Ir₂Pt(1 0 0) slab [I4/mmm], slab thickness = 5.5 Å / MS-B86bl / density of states within about 0.2 eV of the Fermi energy 1.626 states/eV per atom